- Hf₂NTe (Pmm2): LDA energy of formation -0.9 eV per atom
- intermetallic Mo₆PbSn (Pm-3): PET-OMAD-S (machine-learned potential) energy of formation 0.2 eV per atom
- W₂Mo₂GeSi₇ (Pm): PBEsol energy of formation -0.5 eV per atom
- Zn₆PAs₃ (R-3m): r2SCAN energy of formation 0.0 eV per atom
- In2Ga3N5 (R3m): LDA (remark: doubtful: it includes the strain energy of another functional's geometry) energy of formation -0.6 eV per atom
- LuYTa2O8 (C2): r2SCAN energy of formation -3.5 eV per atom
- magnesium cadmium zinc selenide (Mg₂Cd₂Zn₃Se₇) (R3m): SevenNet-0+D3(BJ) (machine-learned potential) energy of formation -0.8 eV per atom
- InGaSSe (P-6m2): PBE+D3(BJ) energy of formation -0.6 eV per atom
- cobalt platinum nickel silicide (CoPt₂NiSi₄) (Pm): PBEsol energy of formation -0.7 eV per atom
- Ta2WC3 (I4/mmm): PET-OMat-S (machine-learned potential) energy of formation -0.3 eV per atom
- GeSnSTe (Amm2): MS2 (remark: doubtful: it includes the strain energy of another functional's geometry) energy of formation -0.2 eV per atom
- Ca₂TeO₅ (C2/c): PBE (remark: doubtful: it includes the strain energy of another functional's geometry) energy of formation -2.0 eV per atom